DFT results

lithium iron nitride (space group Ibam, #72), +0.5% uniaxial strain along [010] by PET-OMat-S (machine-learned potential) -> cell volume per atom 9.1 Å^3/atom
Ga2InP2Sb (space group P3m1) by DFT-PBE -> cell volume per atom 25.7 Å^3/atom
InGa3O6 (space group Cm), -1% biaxial strain in the (010) plane by DFT-PBE -> cell volume per atom 11.7 Å^3/atom
ZrV2HfSi4 (space group Pmm2, #25), at 4 GPa by DFT-r2SCAN -> cell volume per atom 15.2 Å^3/atom